Crystal & Symmetry & Case & Theory & Result \\
\hline
RhCo6Ni & P4/mmm, no. 123 & - & PBEsol+DMFT & largest local d moment surviving at long times in the paramagnet 0.835 μ_B; largest instantaneous d-electron local moment 1.635 μ_B; m*/m_band 2.191 \\
Mg6YTi & P4/mmm, no. 123 & La substituting for Y, 1/4 substitution & PBEsol+DMFT & largest local d moment surviving at long times in the paramagnet 2.154 μ_B; largest instantaneous d-electron local moment 2.585 μ_B \\
MnFe2Al & I4/mmm, no. 139 & - & PBEsol+DMFT & largest local d moment surviving at long times in the paramagnet 2.327 μ_B; largest instantaneous d-electron local moment 2.788 μ_B \\
CoCu5 & Pm, no. 6 & - & PBEsol+DMFT & largest local d moment surviving at long times in the paramagnet 1.061 μ_B; largest instantaneous d-electron local moment 1.633 μ_B; m*/m_band 2.544 \\
CrPdAs & P-62m, no. 189 & P substituting for As (next to 6 Cr and 3 Pd), x_P = 16.7% & PBEsol+DMFT & largest local d moment surviving at long times in the paramagnet 3.245 μ_B; largest instantaneous d-electron local moment 3.543 μ_B \\
BaPd6Si4 & P-6m2, no. 187 & - & PBEsol+DMFT & largest local d moment surviving at long times in the paramagnet 0.024 μ_B; largest instantaneous d-electron local moment 0.740 μ_B \\
florenskyite (TiFeP) & - & - & PBEsol+DMFT & largest local d moment surviving at long times in the paramagnet 0.215 μ_B; largest instantaneous d-electron local moment 1.684 μ_B; m*/m_band 1.292 \\
Mn4IrPt3Sn4 & P-43m, no. 215 & - & PBEsol+DMFT & largest local d moment surviving at long times in the paramagnet 3.874 μ_B; largest instantaneous d-electron local moment 3.983 μ_B \\